DFT results

We ran DFT (r2SCAN) on CaCu2In in Pnma and found that its interband contribution to ε_2 at 0.5 eV is 45, its interband contribution to ε_2 at 0.75 eV is 48, its interband contribution to ε_2 at 1 eV is 55, its interband contribution to ε_2 at 1.25 eV is 45, its interband contribution to ε_2 at 1.5 eV is 31 and its interband contribution to ε_2 at 2 eV is 17.
We ran r2SCAN+rVV10 on BaAu2GeSe2S2 in C2 and found that its calculated electronic band gap is 0.9 eV.
When K2NaAlAs2 in Ibam is calculated with r2SCAN+rVV10, the n-type DOS effective mass is 0.19 mₑ, the effective conduction band density of states (300 K) is 2.1e+18 cm⁻³, the CB1–CB2 separation is 0.70 eV, the m_h is 2.0 mₑ, the hole DOS effective mass is 4.5 mₑ and the hole effective density of states (Nv) at 300 K is 2.4e+20 cm⁻³.
When Zr5Ga2Al in I4/mcm is calculated with DFT (r2SCAN), the density of states at the Fermi level is 0.71 per eV per atom.